Computed values

Crystal & Case & Method & Remark & Result \\
\hline
the aqueous cleavage of the Hf-O bond of Hf(OH)3-OZr(OH)3 (a cluster model of doped or mixed HfO2) by HF & 3 further explicit waters, etchant at 1 mol/L, a path on which the metal first binds the new group & PBE0-D3(BJ)/SMD//B3LYP-D4 & this method missed its lab check; includes the metal's uptake of water; the metal may hold too few waters; forms with a further bridge, which can be much lower, were left out & Gibbs energy of the Hf–O cleavage transition state (TS2) at 25 °C measured from the reactants at infinite separation -60.6 kJ mol⁻¹; Gibbs free energy of the product complex relative to the separated reactants at 25 °C -80.7 kJ mol⁻¹ \\
In–O bond cleavage in In(OH)F(H$_{2}$O)-OIn(OH)$_{2}$(H$_{2}$O) (a cluster model of In$_{2}$O$_{3}$) by HF together with H$_{3}$O⁺ in aqueous solution & 1 M pre-complexed etchant, +3 explicit H2O, new metal-ligand bond forms first & LC-ωPBE-D3(BJ)/SMD//B3LYP-D4 & this method missed its lab check; a structure keeps a stray imaginary mode; includes the metal's uptake of water; the metal may hold too few waters; forms with a further bridge, which can be much lower, were left out & free energy of the second transition state with respect to the isolated reactants, In–O bond making and In–O bond breaking, 25 °C -90.2 kJ mol⁻¹ \\